DFT results

[HSE06+BSE] SrMgO4 (strontium magnesium oxide) (space group C2), +1% (100) biaxial strain: binding energy of the lowest direct exciton = 2.263 eV, energy of the lowest bright exciton = 4.658 eV, onset of strong absorption (10 per μm) = 4.588 eV, reflectance at 589 nm = 9.003 %, refractive index at 589 nm = 1.857
[HSE06+D3(BJ)] Li2Al2Se3Te (space group Pm): theoretical band gap = 1.29 eV
[PET-OMAD-S (machine-learned potential)] HgBe4S2Te3 (space group R3m) (remark: without LO-TO splitting): highest zone-center phonon = 603 cm⁻¹
[DFT (LDA)] Zn2SSe (space group P3m1) (remark: doubtful: it includes the strain energy of another functional's geometry): formation energy = -0.75 eV per atom
[DFT (r2SCAN)] La3GeS2 (space group C2/c): theoretical band gap = 0.00 eV
[rev-vdW-DF2] ReMoS2Se2 (space group R3m): formation energy = -0.56 eV per atom
[DFT (r2SCAN)] Cu2HgSiSeS2Te (space group Cm), +3% uniaxial strain along [001]: energy relative to the unstrained cell = 3.872 meV/atom, uniaxial stress, positive in tension = 1.881 GPa
[PBE0-1/3] Ti2MoTe6 (space group P-6m2) (remark: doubtful: the step to a band edge, which was taken from another method's bands, may not hold here): theoretical band gap = 1.31 eV
[r2SCAN+rVV10] Sn3Br2I4 (space group P-3m1), pressure: 2 GPa: volume = 35.3 Å³ per atom
[PET-OMat-S (machine-learned potential)] Li2MgNi3H9 (space group P-3m1), +3% biaxial strain in the (0001) plane: volume = 7.3 Å³ per atom
[DFT (PBEsol)] Cu2HgSnSeS2Te (space group Cm): lowest optical phonon at the zone centre (negative if imaginary) = 35.19 cm⁻¹
[TASK] CsMg2Cu2As3 (cesium magnesium copper arsenide) (space group Pmmm): density of states within about 0.2 eV of the Fermi level = 0.451 states/eV per atom